formula	case	theory	remark	core-level Ta 4f7/2 binding energy (from the Fermi level, calibrated to one measured line) [eV]
bare cubic TaN(100), distorted	surface Ta atom (bonded to 5 N, and to N of the adsorbate; 0.6 Å below the adsorbate-free surface's top heavy atom; one of 2 alike) beside intact adsorbed SiMe2(NMe2)2, coverage 0.65 per nm²	r2SCAN ΔSCF on r2SCAN+rVV10 geometries	its lab check passed, but had no case like this; the thin slab distorts; the surface is metastable, as it has a lower form; partly dissociated, with a bond stretched by over 18%; the slab is probably too thin, so it may be 0.4 eV off; its calibration, in a metal, may not carry over	23.85